Calculations on a (110)-oriented MgZnSe2 surface in #122 (6.2 Å film) with HSE06 hybrid DFT yield a conduction band minimum below the vacuum level of 3.17 eV.
Calculations on a (11-20)-oriented Ba4SiGe surface in #166 (5.5 Å film) with DFT (PBEsol) yield a conduction band minimum below the vacuum level of 2.12 eV.
Calculations on a (010) thin film of BeHg4Te5 (about 9 Å thick (on the ordered crystal's own axes)) with HSE06 hybrid DFT yield a conduction band minimum below the vacuum level of 3.80 eV.
Calculations on a (010)-oriented Sr2GeNAs surface in #11 (5.9 Å film) with DFT (PBEsol) yield a conduction band minimum below the vacuum level of 2.60 eV.
With rVV10, we obtain for a 2D form of W2SeTe3 in #8 (3 layers) (remark: doubtful) a conduction band minimum below the vacuum level of 3.69 eV.
Calculations on a (100)-oriented Cu2GeSSe2 surface in #36 (11.5 Å film) with DFT (PBEsol) yield a conduction band minimum below the vacuum level of 4.30 eV.
Calculations on the (100) surface of tetragonal CsAuBr3 perovskite in I4/mmm (7.6 Å film) with HSE06@PBE yield a conduction band minimum below the vacuum level of 4.80 eV.
Calculations on a 2D form of MoSSe in #160 (1 layer) with HISS (remark: doubtful) yield a conduction band minimum below the vacuum level of 4.45 eV.
With DFT (PBEsol), we obtain for a (101)-oriented InTe surface in #140 (8.1 Å film) a conduction band minimum below the vacuum level of 4.07 eV.
Calculations on a (10-10)-oriented KBiS2 surface in #164 (10.5 Å film) with optB86b-vdW yield a conduction band minimum below the vacuum level of 3.53 eV.
With r2SCAN meta-GGA, we obtain for an I-on-Br substitution (site 2 of 3) in a sheet of AuAlClBr3 (1 in 18) (remark: doubtful) a conduction band minimum below the vacuum level of 3.31 eV.
Calculations on a (10-11)-oriented MgGeO3 ilmenite surface (4.1 Å film) with HSE06 hybrid DFT yield a conduction band minimum below the vacuum level of 1.94 eV.
With HSEsol, we obtain for the (11-20) surface of La2FeSnO6 in R-3 (11.6 Å film) (remark: not the ground state) a conduction band minimum below the vacuum level of 2.86 eV.
With r2SCAN+D3(BJ)-ATM, we obtain for a (010)-oriented RbSr2TaO5 surface in #71 (12.5 Å film) a conduction band minimum below the vacuum level of 2.57 eV.
With DFT (PBEsol), we obtain for a (010) thin film of Hg3ZnS4 (about 8 Å thick (on the ordered crystal's own axes), with Se for the outermost S) a conduction band minimum below the vacuum level of 4.51 eV.
With DFT (PBEsol), we obtain for a (11-20)-oriented SrAg2SeTe surface in #156 (6.8 Å film) a conduction band minimum below the vacuum level of 3.21 eV.